Task: estimate the transition-state theory on PBEsol with r²SCAN+rVV10's prefactor result for a lone Ru adatom on 3% biaxially compressed Cu(111) (remark: not checked against measurements; only a scale, as the barrier is under 3 kT).
Answer: rate per path of hopping in the easiest direction (25 °C) 3.4e+11 s⁻¹, rate per path of hopping in the easiest direction (100 °C) 4.6e+11 s⁻¹, rate per path of hopping in the easiest direction (250 °C) 6.5e+11 s⁻¹ and rate per path of hopping in the easiest direction (400 °C) 7.9e+11 s⁻¹

Task: estimate the RPBE on r²SCAN geometries result for 1/6[11-2](111) slip in palladium (No. 225) (remark: not checked against measurements).
Answer: unstable stacking fault energy (relaxed only along the normal) 195 mJ/m² and fault energy after the whole slip (relaxed only along the normal) 128 mJ/m²

Task: estimate the rev-vdW-DF2 result for the reaction Ni(iPr-dad)2* + O* → Ni(CH3CH(CH3)NCHCHNC(CH3)CH3)(iPr-dad)* + OH* on Ni(111) (iPr-dad: 1,4-diisopropyl-1,4-diazabutadiene) (remark: this method missed its lab check; a lower minimum lies just before the saddle).
Answer: activation barrier from the separately adsorbed reactants 0.11 eV

Q: What does r2SCAN meta-GGA give for amorphous indium-gallium-zinc oxide with a cation ratio of In:Ga:Zn = 3:2:1 (remark: a learned potential made the glass)?
A: The share of linked metal-oxygen polyhedra that share a corner is 77 %, the share of linked metal-oxygen polyhedra that share an edge is 22 % and the share of linked metal-oxygen polyhedra that share a face is 1 %.

Q: What does PBEsol on rescaled r²SCAN geometries give for O bound to the Si vacancy in titanium disilicide (No. 63) (lowest-energy Si site) (remark: not checked against measurements)?
A: The log10 of the vacancies per host atom needed to trap half of the O (100 °C) is -16.6, the log10 of the vacancies per host atom needed to trap half of the O (400 °C) is -9.5 and the log10 of the vacancies per host atom needed to trap half of the O (800 °C) is -6.3.

Q: What does CCSD(T)-corrected RPA+rSE//r²SCAN+rVV10 give for H2S adsorbed on amorphous Si3N4 (NH2: 4.3 nm⁻², NH: 4.3 nm⁻²) (coverage 0.86 × 10¹⁴ cm⁻², molecular state) (remark: not checked against measurements; one small patch, and a learned potential made the glass; the surface is metastable, as it has a lower form)?
A: The adsorption energy (negative if bound) is -0.41 eV.

Q: What does DD-RSH-CAM give for an Al_W center in 2H-tungsten disulphide (No. 194) (remark: this method missed its lab check)?
A: The lowest stable charge is -2 e.

Q: What does r²SCAN+rVV10 give for the reaction Zr* + F* + Sn(acac)2(g) → Zr(acac)* + SnF(acac)(g) at a top Zr atom (originally bonded to 6 F) on β-ZrF4(100) (1.54 nm² cell) (remark: not checked against measurements)?
A: The reaction energy of the ligand's uptake is -1.32 eV.

Q: What does LAK on r²SCAN geometries give for an O atom (bonded to 3 In; 3.65 Å from the defect) at an O vacancy (charge +2; the missing O was bonded to 1 In, 1 Ga and 1 Zn; nearest metals Zn at 2.1 Å, Ga at 2.4 Å, In at 2.5 Å, In at 3.0 Å and Zn at 3.0 Å) in amorphous 4:2:3 indium-gallium-zinc oxide (remark: such values missed their lab check; a learned potential made the glass)?
A: The quadrupole coupling C_Q of ¹⁷O is 3.72 MHz.

Task: estimate the DD-PBE0 + transition-state theory with r²SCAN prefactors result for H interstitial in amorphous In-Ga-O (In:Ga = 1:1) (S2 (180-atom structural model)) (remark: a learned potential made the glass; the activation energy is too high, to judge by measurements).
Answer: activation energy of the defect's diffusivity (charge +1, 100 to 400 °C) 1.32 eV and log10 of the diffusivity's Arrhenius prefactor in cm²/s (charge +1, 100 to 400 °C) -1.1

Task: estimate the scalar-relativistic CCSD(T) result for an isolated neutral Fe–Se atom pair (classical trajectories on the repulsive branch of the lowest potential curve found, at the stated c.m. energy) (remark: not checked against measurements; less sure, as one determinant describes the pair poorly).
Answer: momentum-transfer cross section (at 100 eV) 3.69 Å², momentum-transfer cross section (at 300 eV) 2.32 Å² and momentum-transfer cross section (at 1000 eV) 1.24 Å²

Task: estimate the ωB97M-V/SMD//B3LYP-D4 with no outer waters result for aqueous [FeCl2(H2O)4]⁺ (octahedral, sextet).
Answer: intrinsic atomic orbital charge on Fe 1.79 e, mean intrinsic atomic orbital charge per Cl ligand -0.62 e, mean intrinsic atomic orbital charge per water ligand 0.11 e, intrinsic atomic orbital charge on the most positive H 0.445 e and spin population on Fe 4.26